Computed values

We ran r²SCAN on Cu4 Pd12 Sb15 Sn1 Sr8 (Imm2, No. 44) and found that its density of states within about 0.4 eV of the Fermi energy is 0.385 states/eV per atom. We ran BEEF-vdW on Al substituting for Pb in Pb2CdS2Se (I4/mmm) (1 in 10) and found that its density of states within about 0.4 eV of the Fermi energy is 0.169 states/eV per atom. When a neutral Va_O center (6-fold site) in Ba1 O6 Ti4 (P4/mmm, No. 123) (calculated in a cell of 33 atoms) is calculated with HSE, the density of states within about 0.4 eV of the Fermi energy is 0.320 states/eV per atom. When C3 Hf4 S1 (P63/mmc, No. 194) is calculated with r2SCAN+SOC, the density of states within about 0.4 eV of the Fermi energy is 0.265 states/eV per atom. When a neutral H interstitial in Mg14ZnGa (P-6m2) (48-atom cell) is calculated with GGA-PBEsol, the density of states within about 0.4 eV of the Fermi energy is 0.371 states/eV per atom. When CuRhGe (P-62m) is calculated with GGA-PBEsol, the density of states within about 0.4 eV of the Fermi energy is 0.320 states/eV per atom. We ran LDA on Nb2 Rh9 Sc1 (P4/mmm, No. 123) and found that its density of states within about 0.4 eV of the Fermi energy is 0.783 states/eV per atom. We ran vdW-DF-cx on Ag1 La2 P4 Pd3 (P-4m2, No. 115) and found that its density of states within about 0.4 eV of the Fermi energy is 0.348 states/eV per atom. When a Sn_Al center in Ag3 Al2 Au8 (Cmmm, No. 65) (substituted fraction x = 1/4) is calculated with r²SCAN, the density of states within about 0.4 eV of the Fermi energy is 0.308 states/eV per atom. We ran HISS on Ti2V3Si4 (P21/c) and found that its density of states within about 0.4 eV of the Fermi energy is 0.326 states/eV per atom. We ran r2SCAN+D3(BJ)-ATM+SOC on a Hg_Zn center in Ca1 Sc1 Zn4 (F-43m, No. 216) (substituted fraction x = 1/16) and found that its density of states within about 0.4 eV of the Fermi energy is 0.480 states/eV per atom. We ran N12 on a Bi_Si center in Lu1 Pd2 Si1 (Pnma, No. 62) (substituted fraction x = 1/8) and found that its density of states within about 0.4 eV of the Fermi energy is 0.390 states/eV per atom. We ran r2SCAN+rVV10 on a neutral Ta interstitial in Ta3RuSe8 (Cm) (24-atom cell) and found that its density of states within about 0.4 eV of the Fermi energy is 0.383 states/eV per atom. When a neutral Va_Ga center (4-fold site) in Ba3 Ga5 (P63/mmc, No. 194) (calculated in a cell of 32 atoms) is calculated with r²SCAN, the density of states within about 0.4 eV of the Fermi energy is 0.426 states/eV per atom. We ran HSE on Ag5 Pt7 (P2/m, No. 10) and found that its density of states within about 0.4 eV of the Fermi energy is 0.573 states/eV per atom. When a neutral H_i center in C5 Hf5 N1 Ti1 (P2/m, No. 10) (calculated in a cell of 24 atoms) is calculated with r²SCAN, the density of states within about 0.4 eV of the Fermi energy is 0.162 states/eV per atom. We ran GGA-PBEsol on a neutral Ge_Sn center in ordered Sn0.4Ge0.6 (I41, No. 80) (calculated in a cell of 30 atoms) and found that its density of states within about 0.4 eV of the Fermi energy is 0.073 states/eV per atom. We ran TASK on an O_N center in Cd1 Co3 N1 (Pm-3m, No. 221) (x_O = 25%) and found that its density of states within about 0.4 eV of the Fermi energy is 0.727 states/eV per atom, its spin polarization around the Fermi energy is -78.70 %, its total magnetic moment per cell is 15.47 μ_B and its largest on-site spin moment is 1.437 μ_B. When Ge6 Ni5 Ti5 (Pm, No. 6) is calculated with r2SCAN+rVV10, the density of states within about 0.4 eV of the Fermi energy is 0.636 states/eV per atom. When a neutral P vacancy (5-fold site) in La3Cu4P4O2 (I4/mmm) (26-atom cell) is calculated with r²SCAN, the density of states within about 0.4 eV of the Fermi energy is 0.227 states/eV per atom. When a Sc_Nb center (site 4 of 5) in C1 Nb1 Ta1 (P3m1, No. 156) (x_Sc = 20%) is calculated with WC, the density of states within about 0.4 eV of the Fermi energy is 0.498 states/eV per atom. We ran GGA-PBEsol on a neutral Th-on-Mg antisite in Mg2Th (Fd-3m) (24-atom cell) and found that its density of states within about 0.4 eV of the Fermi energy is 1.012 states/eV per atom. When a neutral Va_Ni center (site 1 of 2) in Ag1 Al6 Cu1 Ni2 (P3m1, No. 156) (calculated in a cell of 40 atoms) is calculated with r²SCAN, the density of states within about 0.4 eV of the Fermi energy is 0.204 states/eV per atom. We ran HSE on C1 N1 P2 V4 (P-3m1, No. 164) and found that its density of states within about 0.4 eV of the Fermi energy is 0.437 states/eV per atom.